When gaseous CHF2OCH3 (name: difluoromethyl methyl ether) is calculated with r2SCAN-D4//ωB97X-D3(BJ), the adiabatic ionization energy is 10.67 eV. We ran B2GP-PLYP-D3(BJ)//ωB97X-D3(BJ) on gaseous GeCl3(NEtMe) (name: trichloro(ethylmethylamino)germane) (remark: not checked against measurements; the ion is at best metastable) and found that its adiabatic ionization energy is 8.36 eV. We ran ωB97M-V//ωB97X-D3(BJ) on gaseous SnF2(NH2) (name: amidodifluorotin) (remark: not checked against measurements; a structure keeps a stray imaginary mode) and found that its adiabatic ionization energy is 8.78 eV. When gaseous RhO(OH)2 (name: dihydroxooxorhodium) is calculated with CCSD(T)//ωB97X-D3(BJ) (remark: not checked against measurements; a ground state's spin is unsure), the adiabatic ionization energy is 10.13 eV, the adiabatic electron affinity is 2.19 eV and the anion vertical detachment energy is 2.32 eV. When gaseous OsO3 (name: osmium trioxide) is calculated with CCSD(T)//ωB97X-D3(BJ) (remark: not checked against measurements), the adiabatic ionization energy is 11.12 eV, the vertical electron affinity is 1.92 eV, the adiabatic electron affinity is 2.32 eV and the anion vertical detachment energy is 2.45 eV. We ran B2GP-PLYP-D3(BJ)//ωB97X-D3(BJ) on gaseous Mn(MeCp)(CO)3 (name: tricarbonyl(methylcyclopentadienyl)manganese) (remark: this method's mean absolute error is over its lab check's limit; the double hybrid and the other functionals disagree) and found that its adiabatic ionization energy is 8.63 eV. When gaseous n-C4F9 (name: nonafluorobutyl radical) is calculated with r2SCAN-D4//ωB97X-D3(BJ), the adiabatic ionization energy is 8.95 eV. We ran CCSD(T)//ωB97X-D3(BJ) on gaseous CuCl(NH2) (name: amidochlorocopper) (remark: not checked against measurements) and found that its adiabatic ionization energy (the cation is rearranged) is 9.05 eV, its vertical electron affinity is 2.79 eV, its adiabatic electron affinity is 2.87 eV and its anion vertical detachment energy is 3.36 eV. When gaseous (CH3)2CHNHCHNC(CH3)2 is calculated with ωB97M-V//ωB97X-D3(BJ) (remark: not checked against measurements), the adiabatic ionization energy is 5.21 eV. We ran r2SCAN-D4//ωB97X-D3(BJ) on gaseous GaMe2(iPr) (name: isopropyldimethylgallium) (remark: not checked against measurements) and found that its adiabatic ionization energy is 7.45 eV. When gaseous TaCl3(NHMe) (name: trichloro(methylamido)tantalum) is calculated with ωB97M-V//ωB97X-D3(BJ) (remark: not checked against measurements), the adiabatic ionization energy is 6.63 eV. We ran ωB97M-V//ωB97X-D3(BJ) on gaseous GaMe(CH2SiMe3) (name: methyl(trimethylsilylmethyl)gallium) (remark: not checked against measurements) and found that its adiabatic ionization energy is 5.58 eV.